1. tetragonal EuO₄S (space group P4/n): r2SCAN+rVV10 largest atomic moment 6.80 μB, magnetisation 1.10 T, lead of parallel spins over the best other order 1 meV per magnetic atom